[HSE06 + spin-orbit coupling] Ba2B10O17 [P-1], holes (remark: The holes are so heavy that they may hop rather than move in bands, which the calculation assumes): thermopower at room temperature for a doping level of 1e+18 cm⁻³ = 689 uV/K, thermopower at room temperature for a doping level of 1e+19 cm⁻³ = 491 uV/K, thermopower at room temperature for a doping level of 1e+20 cm⁻³ = 294 uV/K, thermopower at room temperature for a doping level of 1e+21 cm⁻³ = 110 uV/K
[HSE06 + spin-orbit coupling] InSiTe3 [C2/m], holes: thermopower at 600 K for a doping level of 1e+18 cm⁻³ = 569 uV/K, thermopower at 600 K for a doping level of 1e+19 cm⁻³ = 375 uV/K, thermopower at 600 K for a doping level of 1e+20 cm⁻³ = 208 uV/K, thermopower at 600 K for a doping level of 1e+21 cm⁻³ = 84 uV/K